Computed values

ZrSrPI (11-20) (space group R3m) (slab thickness = 4.0 Å) was studied in rMS-RPBEl (remark: doubtful: it includes the strain energy of another functional's geometry), where its surface formation energy equals 0.54 J/m2.

Within r²SCAN-L, La₂BaO₂ (101) (space group I4/mmm) (slab thickness = 12.2 Å) (remark: doubtful: it includes the strain energy of another functional's geometry) is found to have a surface formation energy of 0.56 J/m2.

Within PBEsol, Ag₄Pd₅ (100) (space group I4/mmm) (slab thickness = 12.6 Å) is found to have a surface formation energy of 1.74 J/m2.

Within SevenNet-l3i5 (machine-learned potential), Co₄RhTi₅ (110) (space group P4/mmm) (slab thickness = 8.3 Å) is found to have a surface formation energy of 1.39 J/m2.

In₃Ti₃Sc (0001) (space group P6₃/m) (slab thickness = 11.7 Å) was studied in HSE06 (remark: doubtful: it includes the strain energy of another functional's geometry), where its surface formation energy equals 1.25 J/m2.

The (110) surface of Co3Cu2Al8 (space group Cmmm) (19.6 Å film) was studied in r²SCAN+rVV10, where its surface formation energy equals 1.72 J/m2.

The (10-11) surface of SrMg2As2 (space group P-3m1) (10.1 Å film) was studied in HISS (remark: doubtful: it includes the strain energy of another functional's geometry), where its surface formation energy equals 0.54 J/m2.

TiHfN (11-20) (space group P3m1) (slab thickness = 9.3 Å) was studied in PBEsol, where its surface formation energy equals 2.42 J/m2.

Within r2SCAN, PdScY (001) (space group Pnma) (slab thickness = 12.5 Å) is found to have a surface formation energy of 1.23 J/m2.

The (001) surface of Fe5Al6 (space group Immm) (17.7 Å film) was studied in MEAM (force field), where its surface formation energy equals 1.63 J/m2.

Within HISS, VHf₆As₂ (10-10) (space group P-62m) (slab thickness = 19.1 Å) (remark: doubtful: it includes the strain energy of another functional's geometry) is found to have a surface formation energy of 1.44 J/m2.

Within PBEsol, Mo₂WV₂ (0001) (space group R-3m) (slab thickness = 4.4 Å) is found to have a surface formation energy of 3.27 J/m2.

Rb₃OI (11-20) (space group P6₃/mmc) (slab thickness = 7.7 Å) was studied in HSE06, where its surface formation energy equals 0.10 J/m2.

The (110) surface of ThNiSi (space group I41md) (4.3 Å film) was studied in PBEsol, where its surface formation energy equals 1.67 J/m2.

Within r2SCAN, Ni₃Ru₅ (11-20) (space group P3m1) (slab thickness = 5.3 Å) (remark: doubtful) is found to have a surface formation energy of 2.99 J/m2.

Within PBEsol, Rh₈Ti (110) (space group I4/mmm) (slab thickness = 22.8 Å) is found to have a surface formation energy of 2.63 J/m2.